{"compound": "CaH4CdO4", "system": "neutral hydrogen vacancy (V_H) (site 2 of 2) in a sheet, 20-site supercell", "method": "PBE+D3(BJ)", "total spin magnetic moment of the cell [μB]": 1, "largest atomic spin magnetic moment [μB]": 0.594}
{"compound": "Bi2O2Se", "space_group": "I4/mmm", "system": "neutral Bi vacancy, 25-atom cell", "method": "GGA-PBEsol", "remark": "doubtful: the moment doesn't fit the electron count, so bands are partly filled on this k-mesh", "total spin magnetic moment of the cell [μB]": 1.444, "largest atomic spin magnetic moment [μB]": 0.214}
{"compound": "Ca2NI", "space_group": "R-3m", "system": "neutral nitrogen vacancy (V_N), 28-site supercell", "method": "GGA-PBEsol", "remark": "doubtful: the moment doesn't fit the electron count, so bands are partly filled on this k-mesh", "total spin magnetic moment of the cell [μB]": 0.545, "largest atomic spin magnetic moment [μB]": 0.009}
{"compound": "wurtzite CdS", "space_group": "P63mc", "system": "neutral Cd vacancy, 36-atom cell", "method": "PBE+D3(BJ)", "remark": "doubtful: the moment doesn't fit the electron count, so bands are partly filled on this k-mesh", "total spin magnetic moment of the cell [μB]": 1.25, "largest atomic spin magnetic moment [μB]": 0.248}
{"compound": "Li7BiO6 (lithium bismuth oxide)", "space_group": "R3", "system": "chlorine substituting for oxygen (Cl_O) (5-fold site), 1 in every 12 substituted", "method": "r²SCAN", "total spin magnetic moment of the cell [μB]": 1, "largest atomic spin magnetic moment [μB]": 0.172}
{"compound": "ordered Na0.5Li0.5NbO3", "space_group": "R3", "system": "fluorine substituting for oxygen (F_O) (site 1 of 2), 1 in every 24 substituted", "method": "GGA-PBEsol", "total spin magnetic moment of the cell [μB]": 1, "largest atomic spin magnetic moment [μB]": 0.145}
{"compound": "willemite-II silicon nitride", "space_group": "I-43d", "system": "neutral silicon vacancy (V_Si), 28-site supercell", "method": "GGA-PBEsol", "total spin magnetic moment of the cell [μB]": 4}
{"compound": "cubic barium zirconate", "space_group": "Pm-3m", "system": "nitrogen substituting for oxygen (N_O), x_N = 16.7%", "method": "GGA-PBE", "total spin magnetic moment of the cell [μB]": 1, "largest atomic spin magnetic moment [μB]": 0.273}
{"compound": "Te2GeO6", "space_group": "P21/c", "system": "fluorine substituting for oxygen (F_O) (site 1 of 3), x_F = 8.33%", "method": "GGA-PBEsol", "total spin magnetic moment of the cell [μB]": 1}
{"compound": "lithium chloride", "space_group": "R-3m", "system": "cadmium substituting for lithium (Cd_Li), +1% biaxial strain in the (111) plane, 1/16 doping", "method": "WC", "remark": "doubtful: a missing or small moment may come from starting with too little spin, or none", "total spin magnetic moment of the cell [μB]": 0.000, "largest atomic spin magnetic moment [μB]": 0.000}
{"compound": "ordered Hf0.5Zr0.5S2", "space_group": "P-3m1", "system": "phosphorus substituting for sulfur (P_S) (next to 3 Hf), +1.5% biaxial strain in the (0001) plane, 1/16 doping", "method": "PBE+D3(BJ)", "remark": "doubtful", "total spin magnetic moment of the cell [μB]": 0.307, "largest atomic spin magnetic moment [μB]": 0.054}
{"compound": "ordered AlSe0.75S0.25", "space_group": "P3m1", "system": "neutral aluminum vacancy (V_Al) (site 2 of 4), 32-site supercell", "method": "DFT-LDA", "remark": "doubtful: the moment doesn't fit the electron count, so bands are partly filled on this k-mesh", "total spin magnetic moment of the cell [μB]": 0.555, "largest atomic spin magnetic moment [μB]": 0.029}
{"compound": "15R-SiC", "space_group": "R3m", "system": "In substituting for Si (site 3 of 5), 1 in 20", "method": "GGA-PBE", "remark": "doubtful: the moment doesn't fit the electron count, so bands are partly filled on this k-mesh", "total spin magnetic moment of the cell [μB]": 0.778, "largest atomic spin magnetic moment [μB]": 0.129}
{"compound": "Sr2LaRuO6 (strontium lanthanum ruthenium oxide)", "space_group": "R-3", "system": "neutral antisite lanthanum on the strontium sublattice (La_Sr), 30-site supercell", "method": "HSE", "remark": "not the ground state", "total spin magnetic moment of the cell [μB]": 8, "largest atomic spin magnetic moment [μB]": 2.121}
{"compound": "AlSb", "space_group": "Cmc21", "system": "neutral Sb vacancy, under +1.2% of biaxial strain in the (11-20) plane, 32-atom cell", "method": "GGA-PBE", "total spin magnetic moment of the cell [μB]": 0.992, "largest atomic spin magnetic moment [μB]": 0.098}
{"compound": "GeSi5N8", "space_group": "I-4", "system": "C substituting for N (next to 1 Ge and 2 Si), 1 in 16", "method": "GGA-PBE", "total spin magnetic moment of the cell [μB]": 1, "largest atomic spin magnetic moment [μB]": 0.356}
{"compound": "ordered CaW0.5Mo0.5O4", "space_group": "C2", "system": "nitrogen substituting for oxygen (N_O) (site 1 of 4), x_N = 6.25%", "method": "GGA-PBE", "total spin magnetic moment of the cell [μB]": 1, "largest atomic spin magnetic moment [μB]": 0.501}
{"compound": "FeAsS", "space_group": "P21/c", "system": "neutral As vacancy, 36-atom cell", "method": "GGA-PBEsol", "remark": "doubtful: the moment doesn't fit the electron count, so bands are partly filled on this k-mesh", "total spin magnetic moment of the cell [μB]": 0.607, "largest atomic spin magnetic moment [μB]": 0.328}
{"compound": "K2NiF4-type Sr2MnO4", "system": "neutral oxygen vacancy (V_O) (next to 1 Mn), 28-site supercell", "method": "WC", "remark": "doubtful: the moment doesn't fit the electron count, so bands are partly filled on this k-mesh", "total spin magnetic moment of the cell [μB]": 0.667, "largest atomic spin magnetic moment [μB]": 3.350}
{"compound": "NaHF2", "space_group": "I4/mcm", "system": "neutral Na vacancy, 32-atom cell", "method": "RPBE", "total spin magnetic moment of the cell [μB]": 1, "largest atomic spin magnetic moment [μB]": 0.087}
{"compound": "Al2GaN3", "space_group": "P3m1", "system": "Cd substituting for Al (site 1 of 4), 1 in 16", "method": "GGA-PBEsol", "remark": "doubtful", "total spin magnetic moment of the cell [μB]": 0.375, "largest atomic spin magnetic moment [μB]": 0.081}
{"compound": "Cs2MnS2 (cesium manganese sulfide)", "space_group": "Ibam", "system": "phosphorus substituting for sulfur (P_S), x_P = 12.5%", "method": "GGA-PBEsol", "total spin magnetic moment of the cell [μB]": 19, "largest atomic spin magnetic moment [μB]": 4.141}
{"compound": "CaZn2P2 (calcium zinc phosphide)", "space_group": "P-3m1", "system": "neutral hydrogen in an interstitial position (H_i), 30-site supercell", "method": "GGA-PBEsol", "remark": "doubtful", "total spin magnetic moment of the cell [μB]": 0.250, "largest atomic spin magnetic moment [μB]": 0.021}
{"compound": "iron(III) niobate", "space_group": "F222", "system": "magnesium substituting for iron (Mg_Fe), 1 in every 6 substituted", "method": "PBE+U", "total spin magnetic moment of the cell [μB]": 4, "largest atomic spin magnetic moment [μB]": 4.142}
{"compound": "ordered Hg0.5Zn0.5S", "space_group": "R3m", "system": "neutral mercury vacancy (V_Hg), 28-site supercell", "method": "r²SCAN", "remark": "doubtful: the moment doesn't fit the electron count, so bands are partly filled on this k-mesh", "total spin magnetic moment of the cell [μB]": 0.591, "largest atomic spin magnetic moment [μB]": 0.053}
{"compound": "ordered MoS1.5Se0.5", "space_group": "P3m1", "system": "neutral antisite sulfur on the molybdenum sublattice (S_Mo) (next to 6 S), 24-site supercell", "method": "PBE+D3(BJ)", "remark": "doubtful: the moment doesn't fit the electron count, so bands are partly filled on this k-mesh", "total spin magnetic moment of the cell [μB]": 0.789, "largest atomic spin magnetic moment [μB]": 0.105}
{"compound": "MgSnGeO5", "space_group": "Amm2", "system": "nitrogen substituting for oxygen (N_O) (site 6 of 6), 1 in every 30 substituted", "method": "r²SCAN+D3(BJ)", "total spin magnetic moment of the cell [μB]": 1, "largest atomic spin magnetic moment [μB]": 0.670}
{"compound": "ordered W0.75Mo0.25O3", "space_group": "P4mm", "system": "nitrogen substituting for oxygen (N_O) (site 5 of 6), x_N = 8.33%", "method": "GGA-PBE", "total spin magnetic moment of the cell [μB]": 0.977, "largest atomic spin magnetic moment [μB]": 0.463}
{"compound": "ordered Cd0.75Zn0.25Se0.25Te0.75", "space_group": "R3m", "system": "antimony substituting for tellurium (Sb_Te) (next to 1 Cd and 3 Zn), 1 in every 12 substituted", "method": "WC", "remark": "doubtful", "total spin magnetic moment of the cell [μB]": 0.010, "largest atomic spin magnetic moment [μB]": 0.001}
{"compound": "cubic gallium phosphide", "system": "neutral antisite gallium on the phosphorus sublattice (Ga_P), 32-site supercell", "method": "PBE+D3(BJ)", "remark": "doubtful: the moment doesn't fit the electron count, so bands are partly filled on this k-mesh", "total spin magnetic moment of the cell [μB]": 0.878, "largest atomic spin magnetic moment [μB]": 0.105}
{"compound": "ordered Mg0.5Zn0.5O", "space_group": "R-3m", "system": "neutral fluorine in an interstitial position (F_i), 28-site supercell", "method": "r²SCAN", "total spin magnetic moment of the cell [μB]": 1, "largest atomic spin magnetic moment [μB]": 0.449}
{"compound": "AlGa3N4", "space_group": "P3m1", "system": "neutral Al vacancy, 32-atom cell", "method": "TPSS", "total spin magnetic moment of the cell [μB]": 3, "largest atomic spin magnetic moment [μB]": 0.525}